Calculated properties

trigonal Sn2Pt3S3Se7 [P3m1, trigonal], neutral vacancy on the platinum sublattice (site 1 of 3), supercell of 45 atoms by r2SCAN+rVV10 → avg. 1NN radial relaxation around the defect (+ outward, − inward) 0.137 angstrom, maximum host-atom displacement Δr_max 0.365 angstrom
L12 Pt3Sn [Pm-3m, cubic], substitutional silicon on the tin site, 12.5% Si doping by GGA-PBEsol → mean density of states in a window of roughly ±0.4 eV centred on E_F 0.352 states/eV per atom
MgSc4AgZn2 [R-3m], (11-20) surface, 4.8 Å film by LDA (remark: doubtful: it includes the strain energy of another functional's geometry) → surface energy per unit area 1.5 J/m^2
La2PtPd, (11-20) film, about 8 Å thick ({110} on the underlying cubic axes), with Gd for the outermost La by HSEsol → calculated band-gap energy 0.0 eV
NbTe2, In substituting for Nb in a sheet, 1 in 12 by r²SCAN → work function 5.2 eV
monoclinic AuTlBr4 [C2/m, monoclinic] by rVV10 → calculated widest gap in the density of states around E_F 1.716 eV, calculated E_LUMO − E_HOMO 0.656 eV
Be2Nb3 [P4/mbm] by GGA-PBEsol → mean density of states in a window of roughly ±0.4 eV centred on E_F 0.896 states/eV per atom
Co2Pt3Ni4 [C2/m], (100) surface, 10.4 Å film by HSE → calculated band-gap energy 0.0 eV